Calculated properties

We ran r2SCAN with spin–orbit coupling on Cs2NaBrF6 (I4/mmm, tetragonal) and found that its bandgap (r2SCAN, SOC included) is 3.18 eV. When Y2O2(SO4) (C2/c) is calculated with r2SCAN with spin–orbit coupling, the bandgap (r2SCAN, SOC included) is 5.87 eV. When β-Ag2CO3 is calculated with r2SCAN with spin–orbit coupling, the bandgap (r2SCAN, SOC included) is 1.15 eV. Experimentally, Ag2CO3 (monoclinic, P21/m) has a band gap of 2.5 eV. When Rb3Ca2PbBr9 (P-3m1) is calculated with r2SCAN with spin–orbit coupling, the bandgap (r2SCAN, SOC included) is 3.64 eV. We ran r2SCAN with spin–orbit coupling on NaMg2RhH8 (P-3m1, trigonal) and found that its bandgap (r2SCAN, SOC included) is 2.01 eV. When Fr2RbGaF6 (Fm-3m) is calculated with r2SCAN with spin–orbit coupling, the bandgap (r2SCAN, SOC included) is 6.74 eV. We ran r2SCAN with spin–orbit coupling on K2CeO3 (C2/m) and found that its bandgap (r2SCAN, SOC included) is 2.55 eV. When CsBa2PaS5 (Immm, orthorhombic) is calculated with r2SCAN with spin–orbit coupling, the bandgap (r2SCAN, SOC included) is 1.68 eV.